Task: estimate the r2SCAN meta-GGA result for Ge2Si (I4/mmm) (started as MoSi2 type).
Answer: electronic density of states near the Fermi level (within about 0.2 eV) 0.393 states/eV per atom, average band velocity magnitude at EF 11.68 10⁵ m/s and ΔE (vs. I4/mmm phase) 70.55 meV/atom

Q: What does mBEEF give for NiAlGe (F-43m, no. 216)?
A: The calculated band gap is 0.00 eV.

Q: What does rVV10 give for C14H8O2 (P21/c, no. 14) (at 0.5 GPa) (remark: doubtful)?
A: The directional harmonic mean hole mass ⟨1/mh*⟩⁻¹ is 5.155 m_e.

Task: estimate the r2SCAN-L result for Li2NbVSe4 (P-6m2) (remark: doubtful: the gap is so narrow that the bands may be inverted).
Answer: directional harmonic mean hole mass ⟨1/mh*⟩⁻¹ 0.981 m_e

Task: estimate the DFT-LDA result for HfNb9 (P4/mmm, no. 123).
Answer: electronic density of states near the Fermi level (within about 0.2 eV) 1.589 states/eV per atom

As measured, Bi2S3 (Pnma) has a smallest direct gap of 1.7 eV (electrodeposited film).
Task: estimate the HSE06+D3(BJ) result for bismuthinite (bismuth sulphide) (Pnma, no. 62) (-3% uniaxial strain along [001]).
Answer: calculated minimum direct energy gap 1.936 eV

Task: estimate the r2SCAN+D3(BJ) result for CS14 (R-3m, no. 166).
Answer: frequency of the lowest Γ-point optical mode (negative values denote imaginary frequencies) 33.82 cm⁻¹

Task: estimate the MACE-MPA-0 (machine-learned potential) result for Hf2Cr2AlC3 (P63/mmc, no. 194).
Answer: K0 181 GPa

Q: What does PET-OMat-S+D3(BJ) (machine-learned potential) give for Cs2NaInClF5 (I4mm, no. 107)?
A: The frequency of the lowest Γ-point optical mode (negative values denote imaginary frequencies) is 27.68 cm⁻¹.

Q: What does MACE-MPA-0 (machine-learned potential) give for HfWCN (P3m1, no. 156) (remark: without LO-TO splitting)?
A: The maximum zone-center phonon frequency (no LO-TO splitting) is 511 cm⁻¹.

Q: What does r2SCAN+rVV10 give for PdGa2F8 (C2/m, no. 12)?
A: The ΔHf is -2.26 eV atom⁻¹.

Q: What does vdW-DF-C09 give for SiF4 (silicon(IV) fluoride) (C2/c, no. 15) (-1% biaxial strain in the (001) plane)?
A: The energy relative to the unstrained structure is 0.436 meV/atom and the average in-plane stress (σxx + σyy)/2 (tensile > 0) is -0.613 GPa.

Task: estimate the r2SCAN meta-GGA result for Ti3Ru (Fm-3m) (at 5 GPa).
Answer: cell length a 6.255 angstrom, ρ_calc 6.639 g/cm3, average nearest-neighbor distance 2.709 angstrom, shortest Ti–neighbor distance in the first coordination shell 2.709 angstrom, first-shell Ti bond distance (max.) 2.709 angstrom and relative volume change -2.957 %

Q: What does DFT (PBEsol) give for NbO (niobium(II) oxide) (Pm-3m, no. 221) (-0.75% uniaxial strain along [111])?
A: The electronic density of states near the Fermi level (within about 0.2 eV) is 0.374 states/eV per atom, the energy relative to the unstrained structure is 0.680 meV/atom and the uniaxial tensile stress (negative in compression) is -2.309 GPa.

Q: What does DFT-LDA give for Ba2Pt4Sn3Bi (P-4m2, no. 115)?
A: The electronic density of states near the Fermi level (within about 0.2 eV) is 0.502 states/eV per atom.

Q: What does DFT-LDA give for a sheet of BiOI (+1.5% biaxial strain in its plane)?
A: The calculated band gap is 1.43 eV.

Task: estimate the r2SCAN meta-GGA result for C12H16Cl2AgN4O2 (P-1, no. 2) (remark: doubtful: it includes the strain energy of another functional's geometry).
Answer: ΔHf -0.21 eV atom⁻¹

Q: What does GFN1-xTB (tight binding) give for In2PAs (P3m1) (remark: doubtful: it relaxed to a cell whose proportions differ from the given one's by over 8%)?
A: The average volume per atom is 19.9 Å^3/atom.

Q: What does r2SCAN meta-GGA give for AgAu2Pb (Cmc21, no. 36) (-1.5% biaxial strain in the (100) plane) (remark: doubtful)?
A: The electronic density of states near the Fermi level (within about 0.2 eV) is 0.368 states/eV per atom.

Task: estimate the DFT (PBEsol) result for KAgHgS2 (P1, no. 1) (remark: doubtful).
Answer: directional harmonic mean hole mass ⟨1/mh*⟩⁻¹ 0.335 m_e

Q: What does RPA@r2SCAN give for SrLaF5 (P4/mmm, no. 123) (remark: doubtful: it includes the strain energy of another functional's geometry)?
A: The ΔHf is -4.19 eV atom⁻¹.

Task: estimate the MACE-MPA-0 (machine-learned potential) result for NaMnVF6 (P312) (remark: without LO-TO splitting).
Answer: maximum zone-center phonon frequency (no LO-TO splitting) 485 cm⁻¹

Q: What does r2SCAN meta-GGA give for Sb2Al2NAs3 (P-4m2, no. 115)?
A: The average volume per atom is 23.7 Å^3/atom.

Q: What does vdW-DF-cx give for Zr2AuIn3 (R-3m, no. 166)?
A: The average volume per atom is 21.0 Å^3/atom.